Simulation summary

[rev-vdW-DF2] Ir(CO)_ads on iridium (100): net Bader charge on the adsorbate = -0.02 e, work function change on adsorption (one adsorbate per 1.19 nm²) = -0.01 eV, highest harmonic wavenumber of the adsorbate = 1977 cm-1
[rev-vdW-DF2] CH3O adsorbed on (10-15)-oriented ruthenium after prior adsorption of 1.8 C₅H₅ groups per nm², 1.69 nm² cell: net Bader charge on the adsorbate = -0.51 e, work function change on adsorption = -0.14 eV, highest harmonic wavenumber of the adsorbate = 2980 cm-1